DFT results

When an In atom (bonded to 6 O at 2.11 to 2.38 Å) (the higher in coupling of 2 such) in In-Ga-Zn oxide (amorphous, 1:2:1 metal atomic ratio) (quenched structure 7, no defects) is calculated with r2SCAN (remark: such values missed their lab check, which had only other elements; a learned potential made the glass; the sign means little, as η is near 1), the quadrupole coupling C_Q of ¹¹⁵In is 171 MHz and the field-gradient asymmetry η is 0.90. When MgZnO2 (Pmc21) with Ga replacing 12.5% of the Zn atoms, i.e. 2.6×10²¹ Ga atoms per cm³ (ordered-alloy model without spin-orbit coupling, periodic arrangement of neutral dopant atoms, undoped bulk r2SCAN cell dimensions) is calculated with LAK on r2SCAN geometries (remark: not checked against measurements), the dopant scattering potential for electrons (rms matrix element times cell volume, between states 0.96 Å⁻¹ apart and 1.88 eV from the band edge) is 24 eV Å³. When [Cu(C6H5N3)(H2O)5]^2+ + C6H5N3 <=> [Cu(C6H5N3)2(H2O)4]^2+ + H2O (aqueous) (ligand, in any protonation state: benzotriazole) is calculated with r2SCAN-D4/SMD//B3LYP-D4 with 12 explicit outer waters (remark: the same calculation in ωB97M-V/SMD missed its lab check; the method's mean absolute error on like measurements is 2.9 log units), the log10 of the binding constant at 25 °C is 3.8. We ran optB88-vdW//rev-vdW-DF2 on the surface reaction HCO_ads → CO_ads + H_ads on single-crystal Ir(100) (remark: not checked against measurements) and found that its reaction energy (each species adsorbed separately) is -0.91 eV.